{"formula": "Cs6HgO2", "sg": "P-31m", "xc": "r2SCAN", "O EFG Vzz [10²¹ V/m²]": -0.41, "oxygen quadrupole asymmetry parameter": 0.00, "¹⁷O QCC [MHz]": 0.256}
{"formula": "Cs2Rb2O", "sg": "Pbam", "xc": "r2SCAN", "O EFG Vzz [10²¹ V/m²]": -2.46, "oxygen quadrupole asymmetry parameter": 0.04, "¹⁷O QCC [MHz]": 1.53}
{"formula": "Cs2(O2)Br", "sg": "C2/m", "xc": "r2SCAN", "O EFG Vzz [10²¹ V/m²]": -24.82, "oxygen quadrupole asymmetry parameter": 0.86, "¹⁷O QCC [MHz]": 15.37}